Calculated properties

We ran HSE06 on rutile HfO2 (P4_2/mnm) and found that its calculated lowest direct band-gap energy E_dir is 5.753 eV. In experiments on HfO2 (phase not stated), the smallest direct gap is 5.9 eV.
When zinc-blende HfC is calculated with SCAN, the calculated lowest direct band-gap energy E_dir is 0.567 eV.